According to r2SCAN+rVV10, a monoclinic ZrO$_{2}$(110)/Mg$_{2}$V$_{2}$O$_{7}$(001) stack has a work of separation of 1.41 J/m², a shortest distance across of 1.97 Å and an interface dipole of 0.07 eV.

According to r2SCAN+rVV10, the interface between Tl(0001) and PdSi(011) has a work of separation of 1.33 J/m², a work of adhesion (at most twice the metal's surface energy) of 0.94 J/m², a contact angle of 0 degrees and a spacing of 2.15 Å.

At the r2SCAN+rVV10 level, a SrN$_{6}$(113)/CaBr$_{2}$(110) stack shows a work of separation of 0.36 J/m², a shortest distance across of 2.43 Å and an interface dipole of -0.99 eV.

At the r2SCAN+rVV10 level, the interface between CuPd(110) and Ta-terminated TaB$_{2}$(0001) shows a work of separation of 4.82 J/m², a work of adhesion (at most twice the metal's surface energy) of 3.90 J/m², a contact angle of 0 degrees and a spacing of 2.11 Å.